At the r2SCAN with semicore states level, an O atom (bonded to 1 In, 1 Ga and 2 Zn at 1.94 to 2.28 Å) in amorphous InGaZnO4 (cooled at 270 K/ps) (defect-free, quenched sample 7) (remark: such values missed their lab check; a learned potential made the glass) shows a NQCC C_Q for ¹⁷O of 2.45 MHz.
At the r2SCAN with semicore states level, an O atom (bonded to 1 In, 1 Ga and 2 Zn at 1.84 to 2.14 Å) in amorphous In-Ga-Zn oxide (In:Ga:Zn = 1:3:2) (defect-free, quenched sample 2) (remark: such values missed their lab check; a learned potential made the glass) shows a NQCC C_Q for ¹⁷O of 2.90 MHz.
At the r²SCAN level, an O atom (bonded to 2 In, 1 Ga and 1 Zn at 1.93 to 2.23 Å) in amorphous multicomponent oxide with In, Ga and Zn cations in a mole ratio of 2:1:1 (defect-free, quenched sample 3) (remark: such values missed their lab check; a learned potential made the glass; the sign means little, as η is near 1) shows a NQCC C_Q for ¹⁷O of -3.67 MHz and a η (EFG) of 0.90.
According to r2SCAN with semicore states, an O atom (bonded to 1 In, 1 Ga and 2 Zn at 1.90 to 2.16 Å) in amorphous multicomponent oxide with In, Ga and Zn cations in a mole ratio of 3:1:1 (defect-free, quenched sample 1) (remark: such values missed their lab check; a learned potential made the glass) has a NQCC C_Q for ¹⁷O of 1.49 MHz.
According to LAK on r2SCAN geometries, an O atom (neighbours In at 2.03 Å (which has 5 O), In at 2.21 Å (5 O), In at 2.29 Å (6 O), In at 2.29 Å (6 O); 2.66 Å from the defect) at an O vacancy holding one H (charge +1; as H on metal; the missing O was bonded to 4 In; nearest metals In at 1.9 Å, In at 2.2 Å, In at 2.3 Å, In at 2.5 Å and In at 3.7 Å) in non-crystalline In2O3 (remark: such values missed their lab check; a learned potential made the glass) has a NQCC C_Q for ¹⁷O of 2.85 MHz and a η (EFG) of 0.49.
According to LAK on r2SCAN geometries, an O atom (bonded to 3 In and 1 Ga; 3.76 Å from the defect) at an O vacancy holding one H (charge +1; as H on metal; the missing O was bonded to 2 In and 2 Zn; nearest metals Zn at 1.8 Å, Zn at 1.9 Å, In at 2.0 Å, In at 2.6 Å and In at 3.7 Å) in amorphous multicomponent oxide with In, Ga and Zn cations in a mole ratio of 4:2:3 (remark: such values missed their lab check; a learned potential made the glass) has a NQCC C_Q for ¹⁷O of 2.25 MHz.
According to HSE06 on r2SCAN geometries, an O atom (bonded to 2 Ga and 1 Zn at 1.86 to 1.99 Å) in amorphous multicomponent oxide with In, Ga and Zn cations in a mole ratio of 1:3:6 (defect-free, quenched sample 3) (remark: such values missed their lab check; a learned potential made the glass) has a NQCC C_Q for ¹⁷O of 5.84 MHz.
At the HSE06 on r2SCAN geometries level, an O atom (bonded to 3 Ga; 3.52 Å from the defect) at an O vacancy holding two H (charge 0; as two H on metals; the missing O was bonded to 2 Ga and 2 Zn; nearest metals Zn at 1.8 Å, Ga at 2.0 Å, Ga at 2.1 Å, Zn at 2.3 Å and Ga at 3.3 Å) in a-GaZnO (Ga:Zn = 5:1) (remark: such values missed their lab check; a learned potential made the glass; the sign means little, as η is near 1) shows a NQCC C_Q for ¹⁷O of -4.25 MHz.